HISS gives the O-site N dopant in low-density a-InGaZnO4 (5.53 g/cc) (Fermi level at the conduction-band minimum, relative to ½N2 and ½O2) (remark: a learned potential made the glass; not checked against measurements, and a related check on crystals missed; a single hole may be bound too weakly) a formation energy spread (1σ) over sites at charge 0 of 0.23 eV.